First-principles data

With harmonic transition-state theory on RPBE//rev-vdW-DF2, we obtain for Mo(OH)* → Mo* + OH* on the Mo(111) surface a log10 of the forward rate constant in s⁻¹ at 200 °C of 6.9, a log10 of the forward rate constant in s⁻¹ at 300 °C of 8.1, a log10 of the forward rate constant in s⁻¹ at 400 °C of 8.9 and a log10 of the backward rate constant in site⁻¹ s⁻¹ at 300 °C and unit coverages of 11.2.
Calculations on O_i at an asymmetric Σ27 GB in bcc W ((1 4̄ 1)/(1̄1 4̄ 5), 35.4°) (site ranked 46 of 88 from the most stable by a learned potential, 0.78 solute atoms per nm²) with PBEsol (remark: not checked against measurements; it moved off that site as it relaxed) yield an E_seg relative to the most stable site in bulk W (negative if bound) of -2.22 eV.
With LAK on r²SCAN geometries, we obtain for an O atom (bonded to 2 In and 1 Zn; 3.94 Å from the defect) at interstitial H (charge -1; as H on metal; nearest metals Ga at 1.7 Å, Zn at 1.7 Å, Zn at 3.4 Å, In at 3.6 Å and Zn at 3.6 Å) in amorphous InGaZnO4 of low density (4.75 g/cm³) (remark: such values missed their lab check; a learned potential made the glass; usually not the lowest form at this charge) an oxygen-17 quadrupolar coupling C_Q of 4.20 MHz.
With r²SCAN on r²SCAN+rVV10 geometries, we obtain for a C atom (in C6H19N2Si, which has no bond to the surface; bonded to 3 H and Si; C-Si 1.84 Å) of reacted SiMe2(NMe2)2 (turned into C6H19N2Si (with H from the slab, with no bond to the surface)) on H/Ru(0001) (1 ML, fcc hollow) (coverage 0.99 per nm²) (remark: other products may be lower; the hole is probably overscreened in this small cell; a charge-transfer final state, so the main line may lie higher) a final-state Bader charge of C, including the core-hole charge of -1.49 e and an adsorbate's uptake of Bader electrons in response to core ionisation (overstates the charge transfer) of 0.48.
Calculations on the aqueous equilibrium [Fe(H2O)6]³⁺ + CHN4⁻ ⇌ [Fe(CH2N4)(OH)(H2O)4]²⁺ + H2O (ligand, in any protonation state: tetrazolate) with PBE0-D3(BJ)/SMD//B3LYP-D4 with no outer waters (remark: the same calculation in ωB97M-V/SMD missed its lab check; the method's mean absolute error on like measurements is 8.8 log units) yield a log10 of the stability constant at 25 °C of 14.5.
Calculations on the Si-O pair (Si(N)–Oᵢ) in beta-silicon nitride (P6₃/m) (charge 0, spin 1/2, on the N site with 3 Si at a mean 1.74 Å, about C1 symmetry, nucleus: Si with 4 N at 1.72 to 1.82 Å, 3.0 Å from the atom with the most spin) with r²SCAN on HSE06 geometries (remark: this charge is never the stable one) yield a N↑ − N↓ in the atom's Voronoi cell of 0.008 electrons.
With ωB97M-V//ωB97X-D3(BJ), we obtain for gaseous WF2Cl⁻ (triplet, anion of: chlorodifluorotungsten) (remark: the singlet is spin-contaminated, so the true gap is probably about twice this) a singlet–triplet electronic energy gap (ES − ET) of 0.30 eV.
With r²SCAN-D4//ωB97X-D3(BJ), we obtain for the gas-phase ion-pair formation e⁻ + Hf(OMe)4(NHMe2) → Hf(OMe)3(NHMe2)⁺ + OCH3⁻ + e⁻ (remark: not checked against measurements) a thermochemical threshold Eth(0 K) of 7.51 eV.
With r²SCAN+rVV10 on rescaled rev-vdW-DF2 geometries, we obtain for Ge in place of one Si atom in the top plane of the Mo/Si-terminated tetragonal MoSi2(110) surface (remark: the same calculation in rev-vdW-DF2 missed its lab check on pure metals) an E_sub (Ge replacing Si, solid Ge and Si as references) of 0.32 eV and an impurity segregation energy, E(this site) − E(same site type 4.5 Å deep) of -0.33 eV.
With r²SCAN-D4//ωB97X-D3(BJ), we obtain for the gas-phase dissociative ionization e⁻ + BH2(tBu) → BH2⁺ + tBu + 2 e⁻ (remark: not checked against measurements) a thermochemical threshold Eth(0 K) of 12.23 eV.
With r²SCAN+rVV10, we obtain for N-doped monoclinic ZrO₂ (P21/c) with N on 3.12% of anion sites and charge-compensating vacancies on 1.56% of O sites (clamped to the polar phase's (111) plane at +2% biaxial strain, in its own lowest orientation, Zr32O61N2 cell) a mean Born dynamical charge of Zr of 5.28 e, a mean Born dynamical charge of N of -3.21 e and a mean Born dynamical charge of O of -2.67 e.
Calculations on the N-transfer step from adsorbed NBN to the Ir(111) surface, NBN* → BN* + N* with optB88-vdW//rev-vdW-DF2 (remark: the same calculation in rev-vdW-DF2 missed its lab check) yield an activation energy from the adsorbed reactant of 0.98 eV.
With r²SCAN + T-matrix and Boltzmann transport, we obtain for As-site O (O(As)) in zincblende boron arsenide (charge -1, 2 unpaired electrons, O relaxed off the site, no free-carrier scattering) (remark: this method missed its lab check on dopants that give free carriers; leaves out scattering by the defect's spin or reorientation) a lattice contribution to the thermal conductivity at 300 K with 1 × 10¹⁷ defects per cm³ of 1410 W m-1 K-1, a lattice thermal conductivity κL (300 K, 1e18 defects/cm³) of 1120 W m-1 K-1, a lattice thermal conductivity at 300 K for a defect concentration of 1 × 10¹⁹ cm⁻³ of 428 W m-1 K-1, a lattice thermal conductivity at 300 K for a defect concentration of 1 × 10²⁰ cm⁻³ of 113 W m-1 K-1 and a κL at 300 K with 1 × 10²¹ defects/cm³ of 37.9 W m-1 K-1.
With rev-vdW-DF2, we obtain for CH adsorbed on Rh(111) with an Si precoverage of 15.9 nm⁻² (1.01 nm² cell) a net Bader charge of the adsorbate of -1.77 e, a Δφ on adsorption of -0.26 eV and an upper end of the adsorbate's harmonic vibrational spectrum of 3041 cm-1.
With PBE0-D3(BJ)/SMD//B3LYP-D4, we obtain for the aqueous cleavage of the Si-O bond of SiF3-OSiH3 (a cluster model of SiO2) by HF with acetic acid (3 further explicit waters, etchant at 1 mol/L, its parts already together, associative path) (remark: this method missed its lab check) a free energy of the pre-reaction complex with respect to the isolated reactants at 25 °C of 27.2 kJ/mol, a Gibbs free energy of the first transition state (Si-F bond formation and H transfer) relative to the separated reactants at 25 °C of 30.9 kJ/mol, a relative free energy ΔG of the adduct IM1 at 25 °C (separated reactants taken as zero) of 1.8 kJ/mol, a G_rel of TS2 (Si–O forming, 2 × H transfer, 25 °C, zero at isolated reactants) of 20.6 kJ/mol, a ΔG of the second intermediate vs. separated reactants (adduct, 25 °C) of 2.2 kJ/mol and a free energy at 25 °C of the third activated complex (cleavage of the Si-O bond) with the separated reactants taken as zero of 24.5 kJ/mol.
With r²SCAN (VASP), we obtain for N on P's site at the antiphase boundary on (110) in GaP (F-43m) (after sliding sideways from the ideal structure, charge 0, relative to its site in the bulk) (remark: not checked against measurements; the reference site may not be converged) an E_site at d = 1.0 Å from the fault center (neighbors: 1 P, 3 Ga) of 0.289 eV, a site energy at 2.9 Å from the fault center with 4 Ga neighbors of -0.214 eV, a site energy at 4.8 Å from the fault center with 4 Ga neighbors of 0.014 eV and a site energy at 6.8 Å from the fault center with 4 Ga neighbors of -0.111 eV.